Simulation summary

Task: estimate the r2SCAN+rVV10 result for a surface Rh atom (bonded to 9 Rh, and to Si of the adsorbate; 0.1 Å above the adsorbate-free surface's top heavy atom) beside intact adsorbed SiH2 on pristine Rh(111) (adsorbate coverage of 1.01 per nm²) (remark: partly dissociated, with a bond stretched by over 18%; at best metastable, as a reacted form is lower).
Answer: length of the shortest rhodium–rhodium bond 2.64 Å, Rh-Rh bond length (max) 2.77 Å and bond length between surface Rh and adsorbate Si 2.28 Å